First-principles data

When orthorhombic CsSnF₃ (No. 62) is calculated with PET-MAD-S 1.6 (machine-learned potential), the B0 is 19 GPa.

We ran GGA-PBEsol on monoclinic Pt₅Ni₄ (No. 12) and found that its B0 is 253 GPa.

When monoclinic Zr₃Sc₅Fe₂Co₆ (No. 5) is calculated with MACE-MPA-0 (machine-learned potential), the B0 is 123 GPa.

We ran PET-OMat-S (machine-learned potential) on tetragonal Sc₄PdGa₃ (No. 123) and found that its B0 is 83 GPa.

When trigonal Al₂SiGeO₆ (No. 157) is calculated with SevenNet-l3i5 (machine-learned potential), the B0 is 125 GPa.

When orthorhombic Fe₂Pt₆Ni (No. 69) is calculated with MACE-MPA-0 (machine-learned potential), the B0 is 232 GPa.

When trigonal Hf₃ZrW₂Si₆C₁₂ (No. 157) is calculated with PET-OMat-S (machine-learned potential), the B0 is 178 GPa.

When rhombohedral AuInBi (No. 166) is calculated with GGA-PBEsol, the B0 is 63 GPa.

When cubic LaYRuCu (No. 216) is calculated with GGA-PBEsol, the B0 is 91 GPa.

We ran PET-OMat-S (machine-learned potential) on trigonal RhCoCu₂Al₆ (No. 156) and found that its B0 is 118 GPa.

We ran EAM (force field) on tetragonal PdNiCu (No. 107) and found that its B0 is 132 GPa.

We ran HSE on monoclinic Li₂CdSiTeSe₃ (No. 8) and found that its B0 is 35 GPa.

When tetragonal Ti₂Mo₂N₃ (No. 139) is calculated with SevenNet-l3i5 (machine-learned potential), the B0 is 212 GPa.

When hexagonal ZrCu₂Sn (No. 194) is calculated with MACE-MPA-0 (machine-learned potential), the B0 is 128 GPa.

We ran GGA-PBEsol on monoclinic SrWGaO₅ (No. 15) and found that its B0 is 110 GPa.

When W3SeS4Te (Cm) is calculated with PET-OMat-S+D3(BJ) (machine-learned potential), the B0 is 59 GPa.

We ran r²SCAN on cubic Ti₃SnC (No. 221) and found that its B0 is 159 GPa.

When orthorhombic Ga₇BAs₄Sb₄ (No. 38) is calculated with GGA-PBEsol, the B0 is 63 GPa.

We ran GGA-PBEsol on orthorhombic V₁₁Co (No. 71) and found that its B0 is 206 GPa.

When hexagonal Ca₂Cu₃Zn (No. 194) is calculated with MACE-MPA-0 (machine-learned potential), the B0 is 55 GPa.

We ran Stillinger-Weber (force field) on orthorhombic Cd₅S₂Te₃ (No. 44) and found that its B0 is 49 GPa.

When tetragonal Sc₈Fe₂In₃Ga₃ (No. 139) is calculated with PET-OMat-S (machine-learned potential), the B0 is 79 GPa.

When orthorhombic Ti₂MoGe₂Si₄ (No. 21) is calculated with GGA-PBEsol, the B0 is 165 GPa.

When MgIn2S2Te2 (C2) is calculated with PBE0-1/3, the B0 is 29 GPa.